DFT results

| Formula | Space group | Case | Functional | Remark | Surface energy [J/m2] |
|---|---|---|---|---|---|
| Nb5WOs2 | P-4m2 | (112) surface | r2SCAN | - | 3.11 |
| Ba3HgMn2(SO4)6 | P312 | (11-20) surface | r2SCAN+U | - | 0.51 |
| (111)-oriented ScNb₄Ge₃ surface | I4/mcm | - | r2SCAN | - | 1.77 |
| (310)-oriented CsCl-type MgRh surface | - | - | r2SCAN | - | 1.84 |
| Cs2NiTe2 | Cmmm | (110) surface, no spin | r2SCAN+rVV10 | - | 0.30 |
| (100)-oriented Mg₁₃In₄Al₁₂ surface | I4̄3m | - | r2SCAN | - | 0.68 |
| Th2C | P-3m1 | (01-13) surface | r2SCAN | - | 1.03 |
| (101̄4)-oriented rhombohedral tricalcium silicate surface | - | - | r2SCAN | - | 1.16 |
| (101̄7)-oriented ordered SnTe₀.₅Se₀.₅ surface | R3m | - | r2SCAN+rVV10 | - | 0.37 |
| (331)-oriented MgCu2-type PrOs₂ surface | - | - | r2SCAN+rVV10 | perhaps lowered by a distortion | 1.99 |
| Ti6Cu8O3 | P-3 | (2-1-12) surface | r2SCAN | - | 1.49 |
| (100)-oriented Nd₃Os₄Ge₁₃ surface | Pm3̄n | - | r2SCAN | - | 1.20 |
| (101̄)-oriented BeZr₄Ta₂Br₁₂ surface | P1̄ | - | r2SCAN+rVV10 | - | 0.27 |
| (101)-oriented ordered GeTe₀.₄S₁.₆ surface | P4̄ | - | r2SCAN | may be polar | 0.29 |
| half-Heusler ZrNiGe | F-43m | (110) surface, no spin | r2SCAN+rVV10 | - | 2.51 |
| (111̄)-oriented La₂Zn₃Cl₁₂ surface | C2/c | - | r2SCAN+rVV10 | - | 0.27 |
| Zn20Al19As18P3S20 | Cm | (010) surface | r2SCAN | - | 0.58 |
| (001)-oriented CaLaN₃ surface | Cmcm | - | r2SCAN | - | 0.57 |
| Zr4CuAl7 | P-3m1 | (20-21) surface | r2SCAN | - | 1.81 |
| (211)-oriented L12 Zr₃Al surface | - | - | r2SCAN | - | 1.94 |
| (112)-oriented Ta₁₀C₉ surface | C2/m | - | r2SCAN | - | 2.90 |
| (102̄)-oriented CsW₂ReTe₃ surface | P2₁/m | - | r2SCAN+rVV10 | - | 0.33 |
| (110)-oriented Ca₄Ir₆O₁₉ surface | I23 | - | r2SCAN | - | 1.10 |
| (001)-oriented ZnIn₂TiO₆ surface | Pmmn | - | r2SCAN | - | 0.88 |